rev-vdW-DF2 gives SiH4 adsorbed on Si/Ti-terminated Ti5Si3(0001) (remark: this method missed its lab check on binding energies; the program warned about an electronic state) a Gibbs adsorption energy within the harmonic approximation at 200 °C and 10 Pa of -1.22 eV, a Gibbs adsorption energy within the harmonic approximation at 300 °C and 10 Pa of -0.98 eV and a Gibbs adsorption energy within the harmonic approximation at 400 °C and 10 Pa of -0.73 eV.
HSE06 predicts that Ni<sub>4</sub>Ca<sub>4</sub>Ge<sub>3</sub> (Cmcm) (r2SCAN-optimized geometry with lattice parameters a < b < c) has a specific Sharvin conductance, (001) plane of 0.258 ×10¹⁵ S/m², a specific Sharvin conductance, (100) plane of 0.518 ×10¹⁵ S/m², a specific Sharvin conductance, (010) plane of 0.0938 ×10¹⁵ S/m², a specific Sharvin conductance, (110) plane of 0.485 ×10¹⁵ S/m², a specific Sharvin conductance, (101) plane of 0.516 ×10¹⁵ S/m² and a specific Sharvin conductance, (011) plane of 0.157 ×10¹⁵ S/m².
collision-limit rate theory on r2SCAN-D4//ωB97X-D3(BJ) gives the gas-phase ligand-exchange reaction NbF5 + AlCl3 → NbClF4 + AlCl2F (remark: not checked against measurements; no saddle was found, and the real rate may be far lower; the pair may be trapped as a complex) a log10 of an upper limit on the rate constant (cm³ molecule⁻¹ s⁻¹) at 100 °C in the high-pressure limit of -9.8, a log10 of an upper limit on the rate constant (cm³ molecule⁻¹ s⁻¹) at 200 °C in the high-pressure limit of -9.7, a log10 of an upper limit on the rate constant (cm³ molecule⁻¹ s⁻¹) at 300 °C in the high-pressure limit of -9.6 and a log10 of an upper limit on the rate constant (cm³ molecule⁻¹ s⁻¹) at 400 °C in the high-pressure limit of -9.6.
one-shot HSE06 on r2SCAN+rVV10 orbitals and geometries predicts that an unsupported 8-cation-layer (011) slab cleaved from ferroelectric o-ZrO<sub>2</sub> (Pca21) (polar axis along c, 5 H<sub>2</sub>O adsorbed on each surface per 38 Å² cell) (remark: the same calculation in r2SCAN+rVV10 missed its lab check; includes the effect of the field from its faces' net charge; rough, as the bare film leaves this phase) has a reaction energy per H<sub>2</sub>O taken up by the bare film (negative if exothermic) of -0.759 eV.
HSE06 on r2SCAN geometries gives an O atom (neighbours Ga at 1.86 Å (which has 4 O), Ga at 1.90 Å (4 O), In at 2.10 Å (5 O); 2.21 Å from the defect) at an O vacancy holding one H (charge +1; as H on metal; the missing O was bonded to 3 Ga; nearest metals Ga at 1.9 Å, Ga at 2.1 Å, Ga at 2.3 Å, In at 3.0 Å and Ga at 3.4 Å) in amorphous InGaO_x (In/Ga = 1/5) (remark: such values missed their lab check; a learned potential made the glass) an oxygen-17 quadrupolar coupling C_Q of 5.94 MHz and an electric-field-gradient (EFG) asymmetry η of 0.73.
r2SCAN with HSE06 band edges gives boron at an interstitial site in indium(III) nitride (μ_B − μ_B(elemental) = -2.55 eV) (remark: an unsure finite-size correction; a lower state may be missing; not checked against measurements) a ΔE<sub>f</sub>(q = +3) with the Fermi energy at the VBM of 0.02 eV and a midgap formation energy of 1.03 eV.
transition-state theory on HSE06-D3(BJ)//r2SCAN+rVV10 predicts that the reaction [C5H7O2]* + WCl5 → Cl* + [C5H7O2]WCl4 at a full inhibitor layer of acetylacetone (enol) (bound by Hacac + NH2* → C5H7O2* + NH3; 3.4 per nm²) on amorphous Si<sub>3</sub>N<sub>4</sub> surface with 4.3 NH<sub>2</sub> nm⁻² and 4.3 NH nm⁻² (A = 1.16 nm², P = 10 Pa) (remark: not checked against measurements; a higher saddle may lie on the way; from a constrained structure, not a true saddle; its edge-sharing tetrahedra may be unusually reactive; one patch of a glass that a learned potential made; the slab has a lower form; with estimated vibrations) has a log10 of the net rate per site in s⁻¹ at 250 °C, ignoring competing reactions of -29.7, a log10 of the net rate per site in s⁻¹ at 400 °C, ignoring competing reactions of -22.6 and a log10 of the net rate per site in s⁻¹ at 550 °C, ignoring competing reactions of -18.9.
r2SCAN+rVV10 on r2SCAN geometries gives decohesion between adjacent (10-10) planes in gallium(III) nitride (P6<sub>3</sub>mc) (WZ, layer spacing at cut 1.84 Å, both faces Ga–N terminated) (remark: not checked against measurements) a relaxed work of separation W<sub>sep</sub> in the 1×1 surface cell (both surfaces combined) of 4.13 J/m², an unrelaxed work of separation (both surfaces combined) of 5.20 J/m² and a critical stress σ<sub>c</sub> for rigid cleavage, estimated at the r²SCAN peak-stress opening of 38.9 GPa.
a mean-field microkinetic model on optB88-vdW//rev-vdW-DF2 (worse than guessing on published processes) gives thermal ALD of Ru on Ru(0001) using RuF5 and HCHO (doses: 10 Pa for 2 s then 100 Pa for 10 s, with 5 s purges) (remark: this model missed its lab check; no growth of Ru; that may be false, as this functional puts deposition too far uphill; not yet steady; a gap in growth may be false, as a full layer can jam in the model) a net Ru growth per cycle at 300 °C of 0.018 atoms/nm².
RPBE ΔSCF on r2SCAN+rVV10 geometries predicts that a surface Ta atom (bonded to 5 N; 0.7 Å below the surface's top heavy atom; one of 16 alike) of bare cubic TaN(100), distorted (remark: its lab check passed, but had no case like this; the thin slab distorts; the surface is metastable, as it has a lower form; the slab is probably too thin, so it may be 0.4 eV off) has a ΔBE(Ta 4f7/2) vs. the substrate peak of -0.24 eV.
scalar-relativistic r2SCAN predicts that an isolated S⁰–Lu⁰ atom pair (spin treatment: unrestricted, state: lowest found) has a S² expectation value at an internuclear distance of 0.25 Å of 3.76, a S² expectation value at an internuclear distance of 0.3 Å of 0.77, a S² expectation value at an internuclear distance of 0.35 Å of 0.76, a S² expectation value at an internuclear distance of 0.4 Å of 0.75, a S² expectation value at an internuclear distance of 0.45 Å of 0.75 and a S² expectation value at an internuclear distance of 0.5 Å of 0.75.
HSE06 gives an O vacancy holding one H in amorphous In-Ga-Zn oxide (In:Ga:Zn = 1:4:1) (mean over 3 sites with 2 Ga + 1 Zn around the site, Fermi level at the conduction band minimum, against ½O2 and ½H2) (remark: a learned potential made the glass; not checked against measurements) a ΔE<sub>f</sub> (charge +1) of 3.79 eV.
r2SCAN gives fluorine at an interstitial site paired with fluorine at an interstitial site in silicon (charge 0, C2h symmetry, local vibrational mode: the 2nd highest of 2 found about its light atoms, shared by the defect's F and F) (remark: further local modes may be missing) a mode frequency (harmonic) of 600 cm-1 and a vibrational wavenumber in the harmonic approximation using a cell with 64 sites and a single k point of 569 cm-1.
rev-vdW-DF2 gives the reaction CHC* → C2* + H* on Al-terminated RuAl(100) (remark: this method missed its lab check) an activation energy (E<sub>a</sub>) relative to the adsorbed reactant state of 0.69 eV.
DD-PBE0 + transition-state theory with r2SCAN prefactors predicts that interstitial H in amorphous InGaZnO4 (cooled at 3 K/ps) (mean over samples) (remark: a learned potential made the glass; the activation energy is too high, to judge by measurements) has an E<sub>a</sub> of defect diffusion in charge state +1, 100–400 °C of 1.25 eV.
r2SCAN-D4//ωB97X-D3(BJ) predicts that gaseous Ga(MeCp)Me (name: methyl(methylcyclopentadienyl)gallium) (remark: not checked against measurements) has a vertical ionization potential of 6.76 eV, an adiabatic IP of 5.34 eV, an EA (vertical) of 0.65 eV, an EA_ad (rearranged anion structure) of 1.49 eV and a VDE (rearranged anion) of 2.17 eV.
PBEsol on r2SCAN geometries gives Nb_i in amorphous Ta<sub>4</sub>N<sub>5</sub> (initially placed in the largest voids and relaxed, averaged over sites) (remark: the same calculation in r2SCAN missed its lab check; a learned potential made the glass; single hops understate the barrier to diffusion) a minimum single-hop barrier of 1.90 eV and a formation energy of the saddle-point configuration of the lowest-barrier hop, with μ_Nb = E(bulk Nb) of 1.11 eV.
HSE06 predicts that a substitutional oxygen atom in cubic diamond (carbon) (charge -1, spin 1/2, about Cs symmetry, nucleus: C with 4 C at 1.54 to 1.55 Å, 2.51 Å from the atom with the most spin, mean of 2 alike) has a smallest-magnitude principal component of the carbon-13 HFC tensor of 15.9 MHz, a principal ¹³C hyperfine coupling constant of intermediate magnitude of 16.1 MHz, an A(¹³C) principal value (largest in magnitude) of 20.4 MHz and a core contribution to A<sub>iso</sub>(¹³C) of -0.78 MHz.
HSE06 predicts that CaTl3 (Pm-3m) (r2SCAN structure) has a specific Sharvin conductance, (001) plane of 0.716 ×10¹⁵ S/m², a specific Sharvin conductance, (110) plane of 0.753 ×10¹⁵ S/m² and a specific Sharvin conductance, (111) plane of 0.751 ×10¹⁵ S/m².
r2SCAN predicts that an O atom (bonded to 1 In and 2 Zn; 3.52 Å from the defect) at an O vacancy holding one H (charge +1; as H on metal; the missing O was bonded to 2 In and 2 Zn; nearest metals In at 2.1 Å, Zn at 2.2 Å, Zn at 2.6 Å, In at 2.6 Å and Zn at 3.3 Å) in amorphous In-Zn oxide (In:Zn = 2:1) (remark: such values missed their lab check; a learned potential made the glass) has an oxygen-17 quadrupolar coupling C_Q of 4.78 MHz and an electric-field-gradient (EFG) asymmetry η of 0.47.
PBEsol gives Cl substituting for Co at the Σ5 (310)[001] symmetric tilt grain boundary in fluorite CoSi<sub>2</sub> (1 solute atom per 0.89 nm²) (remark: not checked against measurements; the fracture surfaces are metastable) a Rice-Wang change in work of separation per solute atom, solute at its most stable site on either fracture surface (negative if embrittling) of -4.80 eV.
PBEsol ΔSCF on r2SCAN+rVV10 geometries gives a C atom (bonded to 3 H and Si; one of 2 alike) of intact adsorbed SiMe2(NMe2)2 on fluorinated m-HfO<sub>2</sub>(-111) slab with 18.3 F atoms per nm² of surface (0.76 nm⁻² coverage) (remark: not checked against measurements; the surface is metastable, as it has a lower form; a bond of the surface opens) a change in C 1s binding energy from that of C bonded to one Si and 3 H in bis(dimethylamino)dimethylsilane vapour of 2.43 eV.
rev-vdW-DF2 gives transfer of C<sub>2</sub>H<sub>5</sub> from adsorbed Al(C<sub>2</sub>H<sub>5</sub>) to the Al/Co-terminated CoAl(110) surface, leaving Al* a stretched Al-C bond length in the TS geometry (bond breaking) of 2.45 angstrom, a ν‡ (magnitude of the imaginary frequency, fixed slab) of 159 cm-1, a Q<sub>ads</sub>^TS (Bader, net) of 0.47 e and a ZPE correction to the forward barrier of -0.07 eV.
r2SCAN+rVV10 predicts that the reaction In* + 3 F* + Hacac(g) → In vacancy + InF2(acac)(g) + HF(g) at a top In atom (originally bonded to 3 O and 3 F) on fluorinated bixbyite In2O3(111), with 3.4 F per nm² (1.78 nm² cell) (remark: this method missed its lab check on which materials etch) has an energy change of the overall reaction per etched atom of 5.70 eV.